| crystal | space group | theory | result |
|---|---|---|---|
| Bi2Mo3O12 | P21/c | HSE06, of the electrons alone, at long wavelengths | birefringence Δn 0.132; refractive index n 2.097 |
| Ca2TaMoO6 | P21/m | r²SCAN | shear modulus μ 87 GPa; Young's modulus E 223 GPa |
| Sc3TiPd4 | P4/mmm, no. 123 | r²SCAN | net magnetization 0.0 μ_B/atom |
| Au4In3Sn | Pmm2, no. 25 | r²SCAN+rVV10 | enthalpy of formation -0.2 eV atom⁻¹ |